CsAg2TlCl4 (cesium silver thallium chloride) [P2/m] was studied in r2SCAN+D4, where its volume equals 27.5 Å³ per atom.
Within PBEsol, HfNbWC2 [R3m] is found to have a density of states within about 0.2 eV of the Fermi level of 0.296 states/eV per atom, a shear modulus (Hill average) of 156.4 GPa, a Young's modulus (Hill average) of 389.6 GPa, an elastic constant C11 of 473.7 GPa, an elastic constant C12 of 104.1 GPa and an elastic constant C13 of 167.5 GPa.
Within AM05, the V-Ta-Sn compound V2TaSn [Cmcm] (with the lattice vectors of Ti2TaSn) is found to have a density of states within about 0.2 eV of the Fermi level of 0.991 states/eV per atom.
BaSrCoNiO6 [F-43m] was studied in HSE06 (remark: doubtful), where its lowest optical phonon at the zone centre (negative if imaginary) equals -217.4 cm⁻¹.
Within TM, YMn2SiP [I4mm] is found to have a net moment of 0.77 μB per atom.
Within PET-OMat-S (machine-learned potential), In3Ga2AlP6 [P-4m2] is found to have a shear modulus (Hill average) of 37.44 GPa, a Young's modulus (Hill average) of 94.98 GPa, an elastic constant C11 of 125.5 GPa, an elastic constant C12 of 28.61 GPa, an elastic constant C13 of 50.98 GPa and an elastic constant C33 of 103.2 GPa.
Within PET-OMat-S (machine-learned potential), Cu2HgSiSTe2Se [Cm] (+3.6% shear strain between [001] and [010]) is found to have an energy relative to the unstrained cell of 2.356 meV/atom and a shear stress of 0.848 GPa.
Within PBEsol, LaCoNiAs2 (lanthanum cobalt nickel arsenide) [I-4m2] (uniaxial strain ∥ [001]: -2%) is found to have a mean transverse strain of 0.663 %.
Ti2RhPtGa2 [P-6m2] (+0.8% biaxial strain in the (0001) plane) was studied in r²SCAN, where its calculated band gap equals 0.00 eV.
MgZn3O4 (magnesium zinc oxide) [Pm] was studied in HSE06, where its volume equals 11.9 Å³ per atom.
Within HSE06, the Sr-Mg-Zn-Al compound SrMgZn2Al2 [P-3m1] (remark: doubtful: it includes the strain energy of another functional's geometry) is found to have an energy of formation of -0.17 eV per atom.
As measured, ZnS (R3m) has a density of 4.13 g/cm³ (matraite (3R), calculated from cell for pure ZnS, X-ray) and a = 3.82, c = 28.08 Å (9R, hexagonal axes). Within r²SCAN, 9R-ZnS [R3m] is found to have a density of 4.132 g/cm³, a mean distance to the nearest neighbour of 2.333 Å, a lattice constant a of 3.808 Å, a lattice constant c of 28.07 Å and a mean distance from the S site to its 4 nearest neighbours of 2.334 Å.